Crystal	Theory	Remark	Result
a-S75Sb25	r2SCAN+rVV10	a learned potential made the glass	mass density ρm 3.344 g/cm3; E 16.5 GPa; bond length (mean) 2.364 Å; formation energy -0.0708 eV/atom
a-Nb2O5-Ta2O5-WO3 (molar ratio 60.4:28.3:11.3)	r2SCAN with HSE06's shift	a learned potential made the glass	calculated Tauc gap 4.19 eV
a-C7N7Si86 (density 2.412 g/cm³)	r2SCAN+rVV10	a learned potential made the glass	E 128 GPa; bond length (mean) 2.234 Å; formation energy 0.136 eV/atom; pressure -0.79 GPa
a-Te55Sb32Si13	r2SCAN+rVV10	a learned potential made the glass	mass density ρm 5.291 g/cm3; E 18.8 GPa; average coordination number 2.69; bond length (mean) 2.757 Å; formation energy 0.0192 eV/atom
a-Si0.66H0.34 (density 2.132 g/cm³)	r2SCAN+rVV10	a learned potential made the glass	E 81.0 GPa; average coordination number 4.01; bond length (mean) 2.323 Å; formation energy 0.212 eV/atom; pressure 4.5 GPa
a-Ga2O3-SnO2 (molar ratio 50.4:49.6)	r2SCAN	a learned potential made the glass	ε(0) 12.6
a-Si0.77Y0.23O1.44N0.3	r2SCAN with HSE06's shift	a learned potential made the glass	calculated Tauc gap 5.35 eV; index of refraction at 633 nm 1.702
amorphous Si45Al41Zr14 oxide	r2SCAN	a learned potential made the glass	ε(0) 7.14
a-SiO2-B2O3 (molar ratio 75.8:24.2)	r2SCAN	a learned potential made the glass	ε(0) 3.75
a-HfO2-MgO-La2O3 (molar ratio 46.4:43.1:10.5)	r2SCAN+rVV10	a learned potential made the glass	mass density ρm 6.842 g/cm3; E 121 GPa; average cation coordination 5.71; bond length (mean) 2.153 Å; formation energy -3.47 eV/atom
a-Se52Sb28Ag20	r2SCAN	a learned potential made the glass	ε(0) 26.8
a-Si0.68B0.32O0.58N0.84	r2SCAN with HSE06's shift	a learned potential made the glass	calculated Tauc gap 4.69 eV; index of refraction at 633 nm 1.782
a-Se57As31Ge6Si6	r2SCAN+rVV10	a learned potential made the glass	mass density ρm 4.199 g/cm3; E 15.4 GPa; average coordination number 2.55; bond length (mean) 2.401 Å; formation energy -0.128 eV/atom
a-HfO2-ZrO2-Ta2O5-Lu2O3 (molar ratio 37.5:37.5:17.5:7.5)	r2SCAN with HSE06's shift	a learned potential made the glass	calculated Tauc gap 4.93 eV; index of refraction at 633 nm 2.107
a-ZrO2-Al2O3-HfO2 (molar ratio 56.8:18.3:24.9)	r2SCAN+rVV10	a learned potential made the glass	mass density ρm 5.747 g/cm3; E 144 GPa; average cation coordination 5.81; bond length (mean) 2.041 Å; formation energy -3.54 eV/atom
a-Si0.61Y0.39O1.45N0.24	r2SCAN+rVV10	a learned potential made the glass	mass density ρm 3.724 g/cm3; E 101 GPa; average cation coordination 5.00; bond length (mean) 1.999 Å; formation energy -3.03 eV/atom
a-In2O3-SnO2-ZnO-SiO2 (molar ratio 47.1:26.5:19.1:7.4)	r2SCAN with HSE06's shift	a learned potential made the glass	index of refraction at 633 nm 2.080
amorphous Si45Ge22Se33	r2SCAN	a learned potential made the glass	ε(0) 13.1
amorphous In52Ge27Sn13Ga8 oxide	r2SCAN with HSE06's shift	a learned potential made the glass	index of refraction at 633 nm 2.006
amorphous Hf51Ti49 oxide	r2SCAN	a learned potential made the glass	ε(0) 26.3
a-Se40Ge27S20Sn13	r2SCAN+rVV10	a learned potential made the glass	mass density ρm 4.367 g/cm3; E 21.4 GPa; average coordination number 2.74; bond length (mean) 2.460 Å; formation energy -0.267 eV/atom
a-HfO2-WO3-Al2O3 (molar ratio 64.1:25.4:10.5)	r2SCAN with HSE06's shift	a learned potential made the glass	calculated Tauc gap 4.36 eV; index of refraction at 633 nm 2.010
amorphous Al51B22Ba16Si11 oxide	r2SCAN with HSE06's shift	a learned potential made the glass	calculated Tauc gap 6.14 eV; index of refraction at 633 nm 1.603
a-Si0.71Y0.29O1.24N0.41	r2SCAN with HSE06's shift	a learned potential made the glass	calculated Tauc gap 5.15 eV; index of refraction at 633 nm 1.780